hybrid DFT (HSE06) gives Mg₃Y₃Hg₃TlIn₂ (space group Imm2, No. 44) an average DOS within approximately ±0.4 eV of the Fermi level of 0.259 states/eV per atom. DFT (r2SCAN) gives Sc4TiCd5 (space group P4/mmm) (-0.5% biaxial strain in the (110) plane) an average DOS within approximately ±0.2 eV of the Fermi level of 0.776 states/eV per atom, a spin polarization near EF of 3.82 % and a highest spin moment of any atom of 1.133 μ_B. vdW-DF3-opt1 predicts that LaPtAlO6 (space group P312) (-3% biaxial strain in the (10-10) plane) has an average DOS within approximately ±0.2 eV of the Fermi level of 0.854 states/eV per atom. DFT (r2SCAN) gives Ta₅Au intermetallic (space group C2/m, No. 12) a volume per atom of 17.8 Å^3/atom. hybrid DFT (HSE06) gives Ta₂TiSiC₄ (space group P3m1, No. 156) (ε_biax = +2% in the (101̄0) plane, all other strains zero) an average DOS within approximately ±0.2 eV of the Fermi level of 0.407 states/eV per atom, an E(ε) − E(0) of 14.21 meV atom⁻¹ and an average of the two in-plane principal stresses (tension taken as positive) of 8.604 GPa. DFT-PBEsol predicts that manganese nickel telluride (MnNiTe) (space group R3m, No. 160) (cell parameters taken from MnPdTe) has a net magnetization of 0.00 μ_B/atom. GW (G0W0 from HSE06) gives tin hafnium fluoride (Sn₂HfF₈) (space group C2/m, No. 12) (-1.5% isotropic strain within the (001) plane) a calculated smallest direct gap of 6.898 eV. vdW-DF2 predicts that silver copper chloride (AgCuCl₆) (space group P312, No. 149) has a formation enthalpy of -0.42 eV per atom. r²SCAN0+SOC predicts that MgBi2O4 (space group C2/m) (at 3 GPa) has a volume per atom of 13.7 Å^3/atom. DFT (r2SCAN) gives In₃GaS₄Te₂ (space group Cm, No. 8) (at a pressure of 3 GPa) a lattice constant a of 13.13 Å, a b-axis length of 3.933 Å, a cell parameter along the c axis of 11.35 Å, a volumetric mass density of 4.955 g/cm³, a mean nearest-neighbour distance of 2.446 Å and a shortest Te–neighbor distance in the first coordination shell of 2.598 Å. OFR2 predicts that MnFe2Ni (space group P4/mmm) (remark: doubtful: it includes the strain energy of another functional's geometry) has a formation enthalpy of 0.03 eV per atom. HSE06+BSE predicts that SiH₄ (space group I4̄3m, No. 217) (-2.4% isotropic strain within the (111) plane) has a ground-state direct-exciton binding energy of 1.843 eV, a first bright exciton energy EX of 6.391 eV and a BSE refractive index at 589 nm of 1.746.